1. V_O defect in the interface region of a-ZrO2 on a-Al2O3, in the amorphous ZrO2, 1.8 Å away from interface 1: HSE (remark: one site in one model; shallow levels aren't counted; a lower structure may be missing) stable charge state q at EF = EV (amorphous ZrO2) 2 e, stable defect charge for the Fermi level at the bottom of the conduction band of amorphous ZrO2 0.00 e
2. Al(C2H5)3Cl_ads + Cu_ads → Al(C2H5)2Cl_ads + Cu(C2H5)_ads on the η2-CuAl(001) surface (axes b < c < a) terminated by both Al and Cu: harmonic transition-state theory on rev-vdW-DF2 (remark: this method missed its lab check on barriers; the saddle is only one stage's, and another may be higher; DFT didn't follow the whole path) log10 of the forward rate coefficient in s⁻¹ per surface site at 200 °C, for unit coverages of the reactants 6.6, log10 of the forward rate coefficient in s⁻¹ per surface site at 300 °C, for unit coverages of the reactants 7.8, log10 of the forward rate coefficient in s⁻¹ per surface site at 400 °C, for unit coverages of the reactants 8.6, log₁₀(k_−1/s⁻¹), reverse step, per site with θ = 1 for each reacting adsorbate, T = 300 °C 0.9
3. Hf(NH3)Cl3/HfN(100) with mixed Hf/N termination: rev-vdW-DF2 net QTAIM charge on the adsorbate -0.55 e, adsorption-induced work function change at a coverage of one adsorbate per 1.03 nm² -0.23 eV, highest harmonic vibrational frequency of the adsorbate 3431 cm-1
4. amorphous indium gallium zinc oxide with an atomic ratio of In:Ga:Zn = 5:1:3, In atom (bonded to 5 O at 2.09 to 2.21 Å), no defects, quench #5: r2SCAN with semicore states (remark: such values missed their lab check, which had only other elements; a learned potential made the glass) quadrupole coupling constant C_Q of ¹¹⁵In 250 MHz
5. beta-Ga2O3, complex of a substitutional beryllium impurity at the gallium site and a substitutional titanium impurity at the gallium site, charge 0, on the Ga site with 4 O at 1.84 to 1.87 Å and the Ga site with 6 O at 1.94 to 2.08 Å, atom: Ti with 6 O at 1.81 to 2.24 Å, part of the defect: PBEsol ΔSCF on r2SCAN geometries (remark: such values missed their lab check, which had only other elements; less sure, as charge may have moved towards the hole) Ti 2p XPS chemical shift vs. Ti on the Ga site (q = +1) -0.58 eV
6. amorphous oxide of In and Ga in the atomic ratio 2:1, O atom (bonded to 4 In; 3.88 Å from the defect) at an O vacancy (charge 0; the missing O was bonded to 2 In and 1 Ga; nearest metals In at 1.6 Å, Ga at 1.7 Å, In at 2.6 Å, In at 3.3 Å and In at 3.6 Å): LAK on r2SCAN geometries (remark: such values missed their lab check; a learned potential made the glass) C_Q (e²qQ/h) of ¹⁷O 3.33 MHz
7. beta-Si3N4, complex of a substitutional carbon impurity at the nitrogen site and a nitrogen vacancy defect, at N sites with 3 Si neighbors (average 1.73 Å) and 3 Si neighbors (average 1.74 Å), spin moment 1 μB in the -1 charge state and 0 μB in the -2 charge state, with the -2 charge state in a metastable structure: HISS (remark: the pair isn't bound at some charges; this method missed its lab check) double acceptor level (-2/-1) above Ev 4.49 eV, double acceptor level (-2/-1) below Ec 2.14 eV
8. gaseous Ru(C2H4)(CO)4, name: tetracarbonyl(ethylene)ruthenium: r2SCAN-D4//ωB97X-D3(BJ) (remark: not checked against measurements) adiabatic electron affinity (anion is a weakly bound complex of fragments) 0.99 eV, anion VDE (anion is a weakly bound complex of fragments) 2.62 eV
9. amorphous oxide of In and Ga in the atomic ratio 1:5, O atom (bonded to 1 In and 2 Ga; 3.82 Å from the defect) at interstitial H (charge -1; as H on metal; nearest metals Ga at 1.6 Å, In at 2.3 Å, Ga at 3.0 Å, In at 3.1 Å and Ga at 3.2 Å): HSE06 on r2SCAN geometries (remark: such values missed their lab check; a learned potential made the glass; usually not the lowest form at this charge) C_Q (e²qQ/h) of ¹⁷O 3.54 MHz
10. HCl* on SiCl-precovered Ni-terminated δ-Ni2Si(100) (cell axes ordered b < a < c, 9.6 SiCl per nm²), periodic surface cell of 1.05 square nanometres: r2SCAN+rVV10//rev-vdW-DF2 (remark: the same calculation in rev-vdW-DF2 missed its lab check on clean surfaces) adsorbate binding energy (negative = attractive) -0.22 eV
11. Ti2AlC (P63/mmc), Ar trapped at a vacancy of C, Ar next to 6 Ti: r²SCAN (remark: rough, from a coarse k-mesh) defect relaxation volume 5.6 Å³
12. initially bare wurtzite ZnO(10-10), then modified (O replaced by 2 F: 4.5 per nm²), recoil ejection of ZnF from the surface, kick along the outward normal to the group ZnF as a whole with ligands that it shared with its neighbours, which has 1 Zn-O, 4 Zn-F and 1 F-Zn bonds to the surface and whose Zn lies 0.88 Å below the highest atom, 1.34 nm² cell at 0 K, one trajectory after a recoil of 7.219 eV, the departing fragment being the kicked atoms with any ligands that hung on them, less any that have broken away: r2SCAN molecular dynamics (remark: may be off, as the trajectory didn't conserve energy well) elevation gain of the departing fragment at 129.2 fs 3.53 Å, elevation gain of the departing fragment at 164.12 fs 4.02 Å, elevation gain of the departing fragment at 199.18 fs 4.50 Å, elevation gain of the departing fragment at 235.18 fs 5.03 Å